Relaxed structures from a DFT study of cleavage through a sheet of interstitial H in the (111) plane of Ir (Fm-3m); 15.63 H per nm² or 1 per primitive cell of the plane, neutral cell, cut between atomic planes 2.22 Å apart

They can include metastable forms, forms that only their symmetry keeps from distorting, and reference structures, such as a clean host or a free molecule. Many lattices were held, and may come from another functional. Learned potentials proposed many of the starting structures, and made any amorphous part.

A slab (1 H and 7 Ir atoms), relaxed in r2SCAN with the first atom held:
8
Lattice="2.7177 0 0 1.3589 2.3536 0 0 0 25.8" pbc="T T F"
Ir 1.358 0.783 12.907
Ir 1.358 0.783 6.306
Ir 2.716 1.568 8.466
Ir 4.075 2.352 10.676
Ir 2.716 1.568 15.131
Ir 4.075 2.352 17.332
Ir 1.358 0.783 19.569
H 2.716 1.568 20.606

A slab (1 H and 7 Ir atoms), relaxed in r2SCAN with the first atom held:
8
Lattice="2.7177 0 0 1.3589 2.3536 0 0 0 25.8" pbc="T T F"
Ir 1.361 0.785 12.907
Ir 1.361 0.784 6.298
Ir 2.72 1.569 8.46
Ir 1.361 2.353 10.673
Ir 2.72 1.57 15.123
Ir 0.002 0.002 17.366
Ir 1.361 0.787 19.547
H 1.361 0.796 21.13

A periodic cell of the crystal with a sheet of the guest (1 H and 7 Ir atoms), relaxed in r2SCAN:
8
Lattice="2.7177 0 0 1.3589 2.3536 0 -1.3589 0.7845 15.9263" pbc="T T T"
H 2.261 1.827 0.107
Ir 1.33 0.823 1.341
Ir 2.679 1.61 3.572
Ir 1.314 2.395 5.775
Ir 1.309 0.829 8.001
Ir -0.056 1.616 10.228
Ir 1.306 2.397 12.435
Ir 1.311 0.825 14.653

A periodic cell of the crystal with a sheet of the guest (1 H and 7 Ir atoms), relaxed in r2SCAN:
8
Lattice="2.7177 0 0 1.3589 2.3536 0 -1.3589 0.7845 15.9081" pbc="T T T"
H 2.714 1.161 0.131
Ir 1.363 0.832 1.374
Ir 2.724 1.602 3.604
Ir 1.363 2.378 5.809
Ir 1.362 0.802 8.035
Ir 0.005 1.579 10.262
Ir 1.361 2.363 12.468
Ir 1.362 0.795 14.688
